Task: estimate the r2SCAN meta-GGA result for AgAlGeS4 in P1, triclinic.
Answer: strong optical absorption onset E_onset at 10 μm⁻¹ 2.809 eV, reflectivity R(λ = 589 nm) 22.00 %, n(589 nm) 2.742, Im(ñ) at 589 nm 0.243, n(193 nm) 2.475 and Im(ñ) at 193 nm 1.567

Task: estimate the DD-r2SCANH result for Cu2ZnSiS4 in Pmn21 (+1.5% uniaxial strain along [001]).
Answer: strong optical absorption onset E_onset at 10 μm⁻¹ 4.032 eV, reflectivity R(λ = 589 nm) 19.53 %, n(589 nm) 2.584, Im(ñ) at 589 nm 0.000, n(193 nm) 2.751 and Im(ñ) at 193 nm 1.140

Task: estimate the DFT (PBEsol) result for Sr2SnO4 in P42/ncm.
Answer: strong optical absorption onset E_onset at 10 μm⁻¹ 4.045 eV, reflectivity R(λ = 589 nm) 12.57 %, n(589 nm) 2.098, Im(ñ) at 589 nm 0.000, n(193 nm) 2.291 and Im(ñ) at 193 nm 0.936

Task: estimate the r2SCAN meta-GGA result for Pb4GeS5 in I4, tetragonal.
Answer: strong optical absorption onset E_onset at 10 μm⁻¹ 1.756 eV, reflectivity R(λ = 589 nm) 43.62 %, n(589 nm) 4.696, Im(ñ) at 589 nm 0.936, n(193 nm) 1.001 and Im(ñ) at 193 nm 1.804

Q: What does r2SCANh give for W3Se3S2Te in Cm (+6.75% shear strain between [100] and [010])?
A: The strong optical absorption onset E_onset at 10 μm⁻¹ is 2.352 eV, the reflectivity R(λ = 589 nm) is 36.35 %, the n(589 nm) is 4.037, the Im(ñ) at 589 nm is 0.032, the n(193 nm) is 2.337 and the Im(ñ) at 193 nm is 2.422.

Q: What does DFT (PBEsol) give for Al3B3N3SbP2 in P31m, trigonal (+1.5% biaxial strain parallel to (0001), zero out-of-plane strain)?
A: The strong optical absorption onset E_onset at 10 μm⁻¹ is 2.412 eV, the reflectivity R(λ = 589 nm) is 30.36 %, the n(589 nm) is 3.450, the Im(ñ) at 589 nm is 0.110, the n(193 nm) is 2.741 and the Im(ñ) at 193 nm is 2.132.

Q: What does HSE06+D3(BJ) give for PtZr2S3Se3 in R3, rhombohedral (using the HfZr2S3Se3 cell parameters)?
A: The strong optical absorption onset E_onset at 10 μm⁻¹ is 2.004 eV, the reflectivity R(λ = 589 nm) is 42.84 %, the n(589 nm) is 4.562, the Im(ñ) at 589 nm is 0.995, the n(193 nm) is 1.727 and the Im(ñ) at 193 nm is 1.742.

Q: What does r2SCAN meta-GGA give for Ba2P2O7 in C2/m?
A: The strong optical absorption onset E_onset at 10 μm⁻¹ is 6.808 eV, the reflectivity R(λ = 589 nm) is 6.156 %, the n(589 nm) is 1.660, the Im(ñ) at 589 nm is 0.000, the n(193 nm) is 1.952 and the Im(ñ) at 193 nm is 0.070.

Q: What does HSE06 hybrid DFT give for HfPtS3Te in P3m1, trigonal?
A: The strong optical absorption onset E_onset at 10 μm⁻¹ is 1.749 eV, the reflectivity R(λ = 589 nm) is 40.92 %, the n(589 nm) is 3.865, the Im(ñ) at 589 nm is 1.581, the n(193 nm) is 2.583 and the Im(ñ) at 193 nm is 1.863.

Task: estimate the DFT (PBEsol) result for Ba2BiTaO6 in R-3 (at 6 GPa).
Answer: strong optical absorption onset E_onset at 10 μm⁻¹ 3.060 eV, reflectivity R(λ = 589 nm) 19.70 %, n(589 nm) 2.596, Im(ñ) at 589 nm 0.001, n(193 nm) 1.990 and Im(ñ) at 193 nm 1.335

Task: estimate the HSE06 hybrid DFT result for CdSnCl6 in R-3 (on the lattice of CdRhCl6).
Answer: strong optical absorption onset E_onset at 10 μm⁻¹ 4.250 eV, reflectivity R(λ = 589 nm) 11.33 %, n(589 nm) 2.015, Im(ñ) at 589 nm 0.000, n(193 nm) 2.316 and Im(ñ) at 193 nm 0.450

Q: What does DFT (PBEsol) give for In3GaAl2As6 in Cm (-1.2% biaxial strain in the (001) plane)?
A: The strong optical absorption onset E_onset at 10 μm⁻¹ is 1.776 eV, the reflectivity R(λ = 589 nm) is 41.90 %, the n(589 nm) is 4.338, the Im(ñ) at 589 nm is 1.171, the n(193 nm) is 1.020 and the Im(ñ) at 193 nm is 2.456.

Task: estimate the DFT (PBEsol) result for MgPbP2 in I-42d, tetragonal (uniaxially strained by +2.4% along [001]).
Answer: strong optical absorption onset E_onset at 10 μm⁻¹ 1.252 eV, reflectivity R(λ = 589 nm) 35.84 %, n(589 nm) 3.291, Im(ñ) at 589 nm 1.451, n(193 nm) 1.342 and Im(ñ) at 193 nm 2.346

Task: estimate the MS-PBEl result for HfS2 in P63/mmc, hexagonal.
Answer: strong optical absorption onset E_onset at 10 μm⁻¹ 1.633 eV, reflectivity R(λ = 589 nm) 32.30 %, n(589 nm) 3.086, Im(ñ) at 589 nm 1.240, n(193 nm) 2.530 and Im(ñ) at 193 nm 1.743
In the lab, HfS2 (P-3m1) shows a refractive index of 2.49.

Q: What does QSGW give for Al2SeSCl2 in Pm, monoclinic?
A: The strong optical absorption onset E_onset at 10 μm⁻¹ is 6.878 eV, the reflectivity R(λ = 589 nm) is 9.338 %, the n(589 nm) is 1.880, the Im(ñ) at 589 nm is 0.000, the n(193 nm) is 2.376 and the Im(ñ) at 193 nm is 0.011.

Q: What does r2SCAN+rVV10 give for cubic perovskite RbCdF3?
A: The strong optical absorption onset E_onset at 10 μm⁻¹ is 6.068 eV, the reflectivity R(λ = 589 nm) is 4.238 %, the n(589 nm) is 1.518, the Im(ñ) at 589 nm is 0.000, the n(193 nm) is 1.774 and the Im(ñ) at 193 nm is 0.232.

Q: What does HSE06 hybrid DFT give for chalcopyrite AgAlSe2 in I-42d?
A: The strong optical absorption onset E_onset at 10 μm⁻¹ is 3.854 eV, the reflectivity R(λ = 589 nm) is 18.46 %, the n(589 nm) is 2.507, the Im(ñ) at 589 nm is 0.001, the n(193 nm) is 2.406 and the Im(ñ) at 193 nm is 1.628.
In experiments on AgAlSe2 (I-42d), the refractive index is 2.47 (chalcopyrite).

Task: estimate the GW (G₀W₀@r2SCAN) result for OsO4 in C2/c, monoclinic (under an applied pressure of 1.5 GPa).
Answer: strong optical absorption onset E_onset at 10 μm⁻¹ 6.456 eV, reflectivity R(λ = 589 nm) 11.70 %, n(589 nm) 2.039, Im(ñ) at 589 nm 0.000, n(193 nm) 3.281 and Im(ñ) at 193 nm 0.098

Q: What does r2SCAN meta-GGA give for K2CuAuBr6 in I4/mmm, tetragonal?
A: The strong optical absorption onset E_onset at 10 μm⁻¹ is 0.599 eV, the n(589 nm) is 1.196, the Im(ñ) at 589 nm is 1.111, the n(193 nm) is 2.017 and the Im(ñ) at 193 nm is 0.446.

Task: estimate the r2SCAN meta-GGA result for Na3Ag3Sb2 in R-3m.
Answer: strong optical absorption onset E_onset at 10 μm⁻¹ 1.349 eV, reflectivity R(λ = 589 nm) 49.77 %, n(589 nm) 3.934, Im(ñ) at 589 nm 2.642, n(193 nm) 0.888 and Im(ñ) at 193 nm 1.578

Q: What does SCAN+rVV10 give for LaLu2TaO7 in Cmcm, orthorhombic?
A: The strong optical absorption onset E_onset at 10 μm⁻¹ is 4.690 eV, the reflectivity R(λ = 589 nm) is 13.88 %, the n(589 nm) is 2.188, the Im(ñ) at 589 nm is 0.000, the n(193 nm) is 2.481 and the Im(ñ) at 193 nm is 0.911.

Task: estimate the HSE06 hybrid DFT result for orthorhombic CsPbBr3 (uniaxially strained by -0.8% along [010]).
Answer: strong optical absorption onset E_onset at 10 μm⁻¹ 4.641 eV, reflectivity R(λ = 589 nm) 11.47 %, n(589 nm) 2.024, Im(ñ) at 589 nm 0.000, n(193 nm) 1.785 and Im(ñ) at 193 nm 1.514

Task: estimate the DFT (PBEsol) result for AgGaSe2 in P42/m (on the lattice of AuGaSe2).
Answer: strong optical absorption onset E_onset at 10 μm⁻¹ 2.728 eV, reflectivity R(λ = 589 nm) 23.46 %, n(589 nm) 2.879, Im(ñ) at 589 nm 0.000, n(193 nm) 1.887 and Im(ñ) at 193 nm 2.070
When unstrained AgGaSe2 (chalcopyrite, I-42d) is measured, the refractive index is 2.57.

Q: What does evGW0@r2SCAN give for ScBiO4 in Cmmm, orthorhombic (-0.5% (010) biaxial strain)?
A: The strong optical absorption onset E_onset at 10 μm⁻¹ is 3.591 eV, the reflectivity R(λ = 589 nm) is 14.27 %, the n(589 nm) is 2.214, the Im(ñ) at 589 nm is 0.000, the n(193 nm) is 2.184 and the Im(ñ) at 193 nm is 0.490.

Task: estimate the LAK result for GaSbO4 in P2/c, monoclinic.
Answer: strong optical absorption onset E_onset at 10 μm⁻¹ 4.573 eV, reflectivity R(λ = 589 nm) 11.34 %, n(589 nm) 2.016, Im(ñ) at 589 nm 0.000, n(193 nm) 2.111 and Im(ñ) at 193 nm 0.415

Q: What does HSE06 hybrid DFT give for AgBGeSe4 in I-4, tetragonal?
A: The strong optical absorption onset E_onset at 10 μm⁻¹ is 2.705 eV, the reflectivity R(λ = 589 nm) is 24.44 %, the n(589 nm) is 2.956, the Im(ñ) at 589 nm is 0.000, the n(193 nm) is 2.251 and the Im(ñ) at 193 nm is 1.645.

Q: What does TASK give for W3MoO12 in I4mm, tetragonal (uniaxially strained by +1.2% along [100])?
A: The strong optical absorption onset E_onset at 10 μm⁻¹ is 2.402 eV, the reflectivity R(λ = 589 nm) is 24.04 %, the n(589 nm) is 2.910, the n(193 nm) is 1.319 and the Im(ñ) at 193 nm is 1.158.

Task: estimate the HSE06 hybrid DFT result for PbB2O4 in Cccm, orthorhombic.
Answer: strong optical absorption onset E_onset at 10 μm⁻¹ 4.418 eV, reflectivity R(λ = 589 nm) 10.11 %, n(589 nm) 1.932, Im(ñ) at 589 nm 0.000, n(193 nm) 2.180 and Im(ñ) at 193 nm 0.306

Task: estimate the r2SCAN+D3(BJ) result for AlAsSiS in P3m1, trigonal.
Answer: strong optical absorption onset E_onset at 10 μm⁻¹ 2.892 eV, reflectivity R(λ = 589 nm) 26.70 %, n(589 nm) 3.138, Im(ñ) at 589 nm 0.001, n(193 nm) 2.554 and Im(ñ) at 193 nm 2.171

Task: estimate the HSE06 hybrid DFT result for Mg2PbZnS4 in Pm, monoclinic.
Answer: strong optical absorption onset E_onset at 10 μm⁻¹ 3.135 eV, reflectivity R(λ = 589 nm) 17.61 %, n(589 nm) 2.446, Im(ñ) at 589 nm 0.000, n(193 nm) 2.329 and Im(ñ) at 193 nm 1.456

Q: What does HSE06 hybrid DFT give for SrCaSe4 in P4/nbm?
A: The strong optical absorption onset E_onset at 10 μm⁻¹ is 3.110 eV, the reflectivity R(λ = 589 nm) is 20.63 %, the n(589 nm) is 2.664, the n(193 nm) is 2.029 and the Im(ñ) at 193 nm is 1.493.

Q: What does DD-PBE0 give for YScC3N6 in Cm?
A: The strong optical absorption onset E_onset at 10 μm⁻¹ is 4.539 eV, the reflectivity R(λ = 589 nm) is 13.94 %, the n(589 nm) is 2.192, the Im(ñ) at 589 nm is 0.000, the n(193 nm) is 2.396 and the Im(ñ) at 193 nm is 1.319.